{"compound": "Ruddlesden-Popper Sr2TiO4", "system": "Sc dopant on a Sr site, 1 in every 10 substituted", "method": "TASK", "remark": "doubtful", "net spin moment of the cell [μB]": 0.111, "largest spin moment on one atom [μB]": 0.023}
{"compound": "Hf3GaO", "space_group": "#63", "method": "r2SCAN", "remark": "doubtful", "lattice constant b [Å]": 11.16}
{"compound": "PdAu9Ag2", "space_group": "#123", "system": "Pt dopant on an Au site (site 3 of 4), 1 in every 36 substituted", "method": "PET-MAD-S 1.6 (machine-learned potential)", "substitution energy [eV]": 0.10}
{"compound": "Ni2Ge", "space_group": "#194", "system": "Al dopant on a Ni site (14-fold site), 4.17% Al doping", "method": "PBEsol", "density of states within about 0.4 eV of the Fermi level [states/eV per atom]": 0.535}
{"compound": "V2W3Sn", "space_group": "#65", "method": "r2SCAN", "density [g/cm³]": 13.64, "mean distance to the nearest neighbour [Å]": 2.687, "lattice constant a [Å]": 4.371, "lattice constant b [Å]": 13.07, "lattice constant c [Å]": 3.291, "mean distance from V to its 8 nearest neighbours [Å]": 2.712}
{"compound": "Zr4SiC2P", "space_group": "#187", "method": "r2SCAN+SOC", "remark": "doubtful: it includes the strain energy of another functional's geometry", "formation energy [eV per atom]": -1.07}
{"compound": "Zr5Ru4Ni(110)", "space_group": "#123", "system": "thickness t = 9.1 Å", "method": "HSE12s", "work function [eV]": 4.19}
{"compound": "Ba4As2ClI", "space_group": "#10", "system": "neutral As self-interstitial, 32-site supercell", "method": "r2SCAN", "largest shift of a host atom [Å]": 0.681}
{"compound": "CoMg3In", "space_group": "#123", "method": "r2SCAN", "density of states within about 0.4 eV of the Fermi level [states/eV per atom]": 0.492}
{"compound": "AgBr3(11-20)", "space_group": "#166", "system": "thickness t = 12.5 Å", "method": "PBEsol", "ionization potential [eV]": 6.00}
{"compound": "Nb3Mo3Al2C4", "space_group": "#156", "system": "neutral Al self-interstitial, 48-site supercell, all Δμ = 0 relative to the elemental phases", "method": "r2SCAN-L", "remark": "doubtful: it includes the strain energy of another functional's geometry", "formation energy [eV]": 2.01}
{"compound": "Sc6Ge2PTe3(010)", "space_group": "#12", "system": "thickness t = 11.8 Å", "method": "PBEsol", "work function [eV]": 4.03}
{"compound": "YHSe2", "space_group": "#11", "system": "two-dimensional structure, thickness of 2 layers", "method": "HLE17", "electron affinity [eV]": 5.17}
{"compound": "ZnV2O6", "space_group": "#38", "system": "neutral interstitial He, 36-site supercell, all Δμ = 0 relative to the elemental phases", "method": "HSE06", "remark": "doubtful: it includes the strain energy of another functional's geometry", "formation energy [eV]": 0.11}
{"compound": "Co2AsTe2", "space_group": "P63/mmc", "system": "sheet, 2 layers", "method": "PBEsol+DMFT", "largest lasting moment of a d shell in the paramagnet [μB]": 0.110, "largest instantaneous moment of a d shell [μB]": 1.350, "mass enhancement of the quasiparticles": 1.254}
{"compound": "IrNi3(110)", "space_group": "#123", "system": "thickness t = 9.2 Å", "method": "r2SCAN", "surface energy [J/m²]": 2.55}
{"compound": "WRu3Ge2", "space_group": "P4/mmm", "method": "r2SCAN", "lattice constant a [Å]": 2.933, "lattice constant c [Å]": 9.721, "density [g/cm³]": 12.55, "mean distance to the nearest neighbour [Å]": 2.591, "mean distance from Ge to its 8 nearest neighbours [Å]": 2.570}
{"compound": "Sc2Ni2Si(010)", "space_group": "#15", "system": "thickness t = 10.0 Å", "method": "r2SCAN", "mean distance to the nearest neighbour [Å]": 2.432, "distance between the film's outermost nuclei [Å]": 8.792, "shortest distance between two atoms [Å]": 2.261}
{"compound": "RbKCdO2", "space_group": "#107", "method": "SevenNet-l3i5 (machine-learned potential)", "formation energy [eV per atom]": -1.09}
{"compound": "Pb6SnSe4Te3", "space_group": "#8", "system": "neutral vacancy on the Se sublattice (site 2 of 4), 42-site supercell", "method": "r2SCAN", "mean outward shift of the defect site's first shell of neighbours [Å]": -0.082, "largest shift of a host atom [Å]": 0.377}
{"compound": "Hf6Sb2As(10-10)", "space_group": "#189", "system": "thickness t = 12.9 Å", "method": "vdW-DF", "remark": "doubtful: it includes the strain energy of another functional's geometry", "surface energy [J/m²]": 1.21}
{"compound": "NaMg2AlS4(100)", "space_group": "#121", "system": "thickness t = 12.0 Å", "method": "HISS", "calculated band gap [eV]": 3.60}
{"compound": "Ba2Pt4Ga3Sb", "space_group": "#21", "system": "Y dopant on a Ba site, 1 in every 6 substituted", "method": "r2SCAN+D3(BJ)-ATM", "density of states within about 0.4 eV of the Fermi level [states/eV per atom]": 0.387}
{"compound": "Ta2Co3Au2", "space_group": "R-3m", "system": "neutral Co interstitial, 28-atom cell", "method": "r2SCAN", "largest shift of a host atom [Å]": 0.145}
{"compound": "cubic BaSnO3", "space_group": "Pm-3m", "system": "Mo substituting for Sn, 1 in 7", "method": "r2SCAN", "remark": "doubtful: the run may have ended in a false, metastable or unconverged electronic or spin state", "calculated widest gap near the Fermi level [eV]": 2.318, "calculated gap between filled and empty levels [eV]": 0.000, "measured": "undoped BaSnO3 (cubic perovskite, Pm-3m): band gap = 3.0 eV (indirect, approximate)"}
{"compound": "LiRaFeF6", "space_group": "#149", "method": "HSE06", "calculated band gap [eV]": 5.33}
{"compound": "Ni3Bi2Te2(001)", "space_group": "#12", "system": "thickness t = 11.5 Å", "method": "PBEsol+DMFT", "largest lasting moment of a d shell in the paramagnet [μB]": 0.081, "largest instantaneous moment of a d shell [μB]": 0.983, "mass enhancement of the quasiparticles": 1.234}
{"compound": "HfTi2AlN", "space_group": "#63", "method": "SevenNet-l3i5 (machine-learned potential)", "lowest optical phonon at the zone centre (negative if imaginary) [cm⁻¹]": 73.70}
{"compound": "Sr2HfSnO6", "space_group": "P21/c", "system": "neutral Sn-on-Sr antisite, 40-atom cell, from the pure elements", "method": "MACE-MPA-0 (machine-learned potential)", "formation energy [eV]": 4.43}
{"compound": "Zr2MoFe3", "space_group": "#166", "system": "Hf dopant on a Zr site, 1 in every 12 substituted", "method": "HSE06", "density of states within about 0.4 eV of the Fermi level [states/eV per atom]": 0.517, "spin polarisation near the Fermi level [%]": 0.18, "net spin moment of the cell [μB]": 0.700, "largest spin moment on one atom [μB]": 2.980}
{"compound": "Y2IrSi2", "space_group": "C2/m", "system": "(010) surface, 8.3 Å film", "method": "r2SCAN+SOC", "remark": "doubtful: it includes the strain energy of another functional's geometry", "surface energy [J/m²]": 1.76}
{"compound": "Mg2CdHgTe4", "space_group": "#156", "method": "PET-OMAD-S (machine-learned potential)", "remark": "without LO-TO splitting", "highest zone-center phonon frequency [cm⁻¹]": 259}